Computed values

Cu2Hf3Si4 [C2/m] / r2SCAN / heat of formation -0.6 eV/atom
infinite-layer SrCuO2 [P4/mmm] / TPSS (remark: doubtful: it includes the strain energy of another functional's geometry) / heat of formation -1.7 eV/atom
Mn3SnN [Cmcm] / LDA (remark: doubtful: it includes the strain energy of another functional's geometry) / heat of formation -0.2 eV/atom
ScHTeSe [Cmc21] / RPA@r2SCAN / heat of formation -1.0 eV/atom
Cu2GaAlS4 [P1] / r2SCAN / heat of formation -0.8 eV/atom
CdZn4S3Se2 [I-4m2] / PBEsol / heat of formation -0.7 eV/atom
Ge9C [I-4] / AM05 / heat of formation 0.2 eV/atom
Ba5Al6 [P-6m2] / PBEsol / heat of formation -0.2 eV/atom
Ni5In2Pb [I4/mmm] / r2SCAN / heat of formation 0.1 eV/atom
Y4Fe3Bi8 [P-4m2] / PBE / heat of formation -0.3 eV/atom
Ni3Pt5Si4 [I-42m], I-42m order with 58% unlike pairs / LAK (remark: doubtful: it includes the strain energy of another functional's geometry) / heat of formation -0.6 eV/atom
Sr3Ir [P6_322] / MACE-MPA-0 (machine-learned potential) / heat of formation -0.2 eV/atom
CdSnZn2O4 [Imm2] / rev-vdW-DF2 / heat of formation -1.1 eV/atom
TiNbSe [P4/nmm] / HSE06+D3(BJ) (remark: doubtful: it includes the strain energy of another functional's geometry) / heat of formation -0.9 eV/atom
Mg2LaZnP3 [P6_3/mmc] / PET-OMAD-S+D3(BJ) (machine-learned potential) / heat of formation -0.8 eV/atom
BaMgBiTaO6 [F-43m] / PBEsol / heat of formation -2.5 eV/atom
Hg5Cu3 [P4/mmm] / r2SCAN / heat of formation 0.2 eV/atom
NbPt5Zn2 [I4/mmm] / MS-PBEl (remark: doubtful: it includes the strain energy of another functional's geometry) / heat of formation -0.6 eV/atom
Mn5Hg [Cmmm] / PBEsol / heat of formation 0.2 eV/atom
Cr4SiN3 [P6_3/mmc] / PBEsol (remark: not the ground state; doubtful) / heat of formation -0.5 eV/atom
Pd2Ni2GeTi [P4mm] / PET-OMat-S (machine-learned potential) / heat of formation -0.4 eV/atom
PbHg2SSe2 [P3m1] / HSE06 (remark: doubtful: it includes the strain energy of another functional's geometry) / heat of formation -0.2 eV/atom
MgLa2MnO6 [R-3] / r2SCAN+rVV10 / heat of formation -3.3 eV/atom
BeCd3SeTe3 [Cm] / r2SCAN+D4 (remark: doubtful: it includes the strain energy of another functional's geometry) / heat of formation -0.5 eV/atom
GaAlNSb [Pmc2_1] / PBEsol / heat of formation -0.3 eV/atom
Ta2Ni2GeSi [Pmc21] / r2SCAN+rVV10 / heat of formation -0.6 eV/atom
TaPt2S2Se4 [P3m1] / MS-B86bl (remark: doubtful: it includes the strain energy of another functional's geometry) / heat of formation -0.4 eV/atom
Mn3GaVSe8 [R3m] / MACE-MPA-0 (machine-learned potential) / heat of formation -0.6 eV/atom
VSn4S8Se2 [P3m1] / LDA (remark: doubtful: it includes the strain energy of another functional's geometry) / heat of formation -0.5 eV/atom
TaNbTi4Mo2 [P-4m2] / r2SCAN / heat of formation 0.0 eV/atom
CdZn7O8 [P3m1] / MACE-MPA-0 (machine-learned potential) / heat of formation -1.5 eV/atom
Na2LiBi3ZrS8 [C2/m] / r2SCAN / heat of formation -1.1 eV/atom